First-principles data

Formula	Space group	Case	Functional	Remark	Result
KLuO₂	P6₃/mmc, no. 194	on the lattice of KYO2	LDA	-	static relative permittivity 15.9
BaMg₂S₃	P-3m1, no. 164	-	LDA	-	calculated Eg^dir 1.800 eV
Al₃P₂As	P3m1, no. 156	at 1 GPa	MGGAC	-	calculated Eg^dir 3.318 eV
CsCuSi2	P42/mmc	-	PBEsol	-	formation energy per atom 0.63 eV atom⁻¹
Na₂PtI₄Br₂	P-1, no. 2	-	r2SCAN+D3(BJ)	doubtful	me* 1.48 m0
Bi2In2S5O	P1	-	MACE-MPA-0 (machine-learned potential)	-	bulk modulus 48 GPa
W₂IrRh	Cmmm, no. 65	-	OFR2	-	formation energy per atom -0.23 eV atom⁻¹
TiCuAl₃	P3m1, no. 156	-	r2SCAN	-	density of states within about 0.2 eV of the Fermi energy 0.561 states/eV per atom; free-carrier plasma energy averaged over all directions 4.662 eV; Drude plasma frequency for light polarized in the basal plane 3.685 eV; ωp ∥ c 6.168 eV; ρ × λ (directional average) 11.46 10⁻¹⁶ Ω m²; ρλ figure of merit for basal-plane transport 17.07 10⁻¹⁶ Ω m²
KNaO	P4/nmm	-	OFR2	-	atomic volume 16.0 Å^3/atom
LaCo₂NiCu₂	Cccm, no. 66	-	PBEsol	-	density of states within about 0.4 eV of the Fermi energy 1.021 states/eV per atom; spin polarisation of the electronic states near the Fermi level -51.34 %; maximum local spin moment 1.159 μB; enthalpy of mixing ΔH_mix from the P6/mmm end members LaNi₃Cu₂ and LaCo₃Cu₂ 27.04 meV per atom
KLiS	P6₃/mmc, no. 194	-	PBEsol	-	formation energy per atom -1.21 eV atom⁻¹
Mn₃AuN	P-4m2, no. 115	-	HSE06	-	density of states within about 0.4 eV of the Fermi energy 0.272 states/eV per atom; maximum local spin moment 3.964 μB
In4BiSb3S4	P1	-	rVV10	-	harmonic average of the effective mass of holes over crystal directions 0.408 m0; Voigt–Reuss–Hill shear modulus 9.43 GPa; Young's modulus (Voigt–Reuss–Hill average) 24.36 GPa; maximum zone-centre phonon frequency ω_max of the modelled cell 258.6 1/cm; enthalpy of mixing ΔH_mix from the C2/m end members InSbS and InBiS -0.012 meV per atom; Hill-averaged Poisson ratio 0.291
HfSnSe₂Te₂	P-3m1, no. 164	-	rVV10	-	formation energy per atom -0.62 eV atom⁻¹
HfTi₂S₆	P-31m, no. 162	-	r2SCAN+D3(BJ)	-	formation energy per atom -1.68 eV atom⁻¹
zinc metatitanate	P-1, no. 2	-	rigid-ion Morse (force field)	-	atomic volume 14.1 Å^3/atom